First-principles data

Formula; System; Method; Remark; ΔEB(O 1s, initial state) with respect to the pristine-film O average [eV]; Initial-state O 1s core-level binding energy shift relative to the same atom in the defect-free structure [eV]
amorphous In-Ga-Zn oxide (In:Ga:Zn = 3:1:1); "O atom (of a hydroxyl; neighbours Ga at 1.99 Å (which has 6 O), In at 2.21 Å (5 O), In at 2.51 Å (6 O); H at 0.982 Å; 0.98 Å from the defect) at interstitial H (charge +1; as a hydroxyl; nearest metals Ga at 2.4 Å, In at 2.6 Å, In at 2.7 Å, Zn at 2.8 Å and In at 3.0 Å)"; r²SCAN; "not checked against measurements; a learned potential made the glass; without the cell's charged background, about 0.2 eV higher per unit of positive charge; with the core hole its sign may differ"; 1.01; 1.16
amorphous In-Ga oxide (In:Ga = 2:1); "O atom (bonded to 4 In; 2.94 Å from the defect) at an O vacancy holding one H (charge +1; as H on metal; the missing O was bonded to 4 In; nearest metals In at 2.0 Å, In at 2.2 Å, In at 2.3 Å, In at 2.6 Å and In at 3.6 Å)"; r²SCAN; "not checked against measurements; a learned potential made the glass; without the cell's charged background, about 0.2 eV higher per unit of positive charge; with the core hole its sign may differ"; -0.14; 0.08
amorphous InGaZnO_x (In/Ga/Zn molar ratio 10/1/1); "O atom (bonded to 2 In and 1 Zn; 2.78 Å from the defect) at an O vacancy (charge 0; the missing O was bonded to 2 Ga and 1 Zn; nearest metals Ga at 1.5 Å, Ga at 1.7 Å, Zn at 2.1 Å, Ga at 3.2 Å and In at 3.5 Å)"; r²SCAN; "not checked against measurements; a learned potential made the glass; it may ionize in a larger cell; with the core hole its sign may differ"; -0.58; 0.19
amorphous InGaZnO_x (In/Ga/Zn molar ratio 2/3/1); "O atom (neighbours Ga at 1.89 Å (which has 4 O), Ga at 1.92 Å (4 O), Zn at 2.10 Å (4 O); 1.84 Å from the defect) at an O vacancy holding one H (charge +1; as H on metal; the missing O was bonded to 2 Ga and 1 Zn; nearest metals Ga at 1.7 Å, Zn at 2.2 Å, Ga at 2.2 Å, Zn at 2.8 Å and Ga at 3.2 Å)"; r²SCAN; "not checked against measurements; a learned potential made the glass; includes a lasting rearrangement of the glass; without the cell's charged background, about 0.2 eV higher per unit of positive charge; with the core hole its sign may differ"; 1.02; 0.75
amorphous InGaZnO_x (In/Ga/Zn molar ratio 1/2/1); "O atom (bonded to 2 Ga and 1 Zn; 2.60 Å from the defect) at interstitial H (charge -1; as H on metal; nearest metals Ga at 1.5 Å, Zn at 2.3 Å, Ga at 3.1 Å, Ga at 3.2 Å and Ga at 3.2 Å)"; r²SCAN; "not checked against measurements; a learned potential made the glass; usually not the lowest form at this charge; without the cell's charged background, about 0.2 eV higher per unit of positive charge; with the core hole its sign may differ"; -0.52; -0.05
amorphous In2O3; "O atom (bonded to 4 In; 3.85 Å from the defect) at an O vacancy holding one H (charge +1; as H on metal; the missing O was bonded to 4 In; nearest metals In at 2.3 Å, In at 2.4 Å, In at 2.5 Å, In at 2.5 Å and In at 3.0 Å)"; r²SCAN; "not checked against measurements; a learned potential made the glass; without the cell's charged background, about 0.2 eV higher per unit of positive charge; with the core hole its sign may differ"; 0.34; 0.08
amorphous ternary oxide containing gallium and zinc in a mole ratio of 2 to 1; "O atom (bonded to 3 Ga; 3.22 Å from the defect) at an O vacancy with two H 3.4 and 5.8 Å away (charge +2; as one H on metal and a hydroxyl; the missing O was bonded to 2 Ga and 1 Zn; the metals nearest to the vacant site are Ga at 1.7 Å, Ga at 2.0 Å, Zn at 2.2 Å, Ga at 3.3 Å and Zn at 3.4 Å)"; r²SCAN; "not checked against measurements; a learned potential made the glass; includes a lasting rearrangement of the glass; without the cell's charged background, about 0.2 eV higher per unit of positive charge; with the core hole its sign may differ"; 0.63; 0.01
amorphous ternary oxide containing indium and gallium in a mole ratio of 1 to 5; "O atom (neighbours Ga at 1.75 Å (which has 4 O), Ga at 1.76 Å (4 O); 1.56 Å from the defect) at an O vacancy (charge +2; the missing O was bonded to 2 Ga; nearest metals Ga at 2.7 Å, Ga at 2.7 Å, Ga at 2.9 Å, Ga at 2.9 Å and Ga at 3.4 Å)"; r²SCAN; "not checked against measurements; a learned potential made the glass; includes a lasting rearrangement of the glass; without the cell's charged background, about 0.2 eV higher per unit of positive charge; with the core hole its sign may differ"; -1.01; -1.35
amorphous ternary oxide containing gallium and zinc in a mole ratio of 1 to 5; "O atom (bonded to 4 Zn; 3.09 Å from the defect) at interstitial H (charge -1; as a hydroxyl; nearest metals Zn at 2.4 Å, Zn at 2.6 Å, Zn at 2.7 Å, Zn at 2.7 Å and Zn at 2.7 Å)"; r²SCAN; "not checked against measurements; a learned potential made the glass; metals trap two of the electrons, and in HSE06 such forms are almost never as stable as charge +1; includes a lasting rearrangement of the glass; without the cell's charged background, about 0.2 eV higher per unit of positive charge; with the core hole its sign may differ"; -0.10; -0.28
amorphous Ga-Zn oxide (Ga:Zn = 1:1); "O atom (bonded to 2 Ga and 1 Zn; 2.03 Å from the defect) at an O vacancy holding one H (charge +1; as H on metal; the missing O was bonded to 2 Ga and 1 Zn; nearest metals Ga at 1.8 Å, Ga at 1.9 Å, Zn at 2.6 Å, Zn at 2.9 Å and Ga at 3.3 Å)"; r²SCAN; "not checked against measurements; a learned potential made the glass; without the cell's charged background, about 0.2 eV higher per unit of positive charge; with the core hole its sign may differ"; 0.21; 0.31
amorphous ternary oxide containing indium and gallium in a mole ratio of 1 to 2; "O atom (bonded to 3 In; 3.36 Å from the defect) at an O vacancy holding one H (charge +1; as H on metal; the missing O was bonded to 1 In and 2 Ga; nearest metals Ga at 1.7 Å, In at 2.0 Å, Ga at 2.6 Å, Ga at 3.3 Å and In at 3.4 Å)"; r²SCAN; "not checked against measurements; a learned potential made the glass; without the cell's charged background, about 0.2 eV higher per unit of positive charge; with the core hole its sign may differ"; -0.52; 0.01
amorphous InGaZnO_x (In/Ga/Zn molar ratio 2/1/3); "O atom (bonded to 1 In, 1 Ga and 2 Zn; 3.69 Å from the defect) at an O vacancy holding two H (charge +2; as one H on metal and a hydroxyl; the missing O was bonded to 4 In; nearest metals In at 2.2 Å, In at 2.2 Å, In at 2.5 Å, Zn at 3.0 Å and In at 3.1 Å)"; r²SCAN; "not checked against measurements; a learned potential made the glass; includes a lasting rearrangement of the glass; without the cell's charged background, about 0.2 eV higher per unit of positive charge; with the core hole its sign may differ"; 0.02; -0.02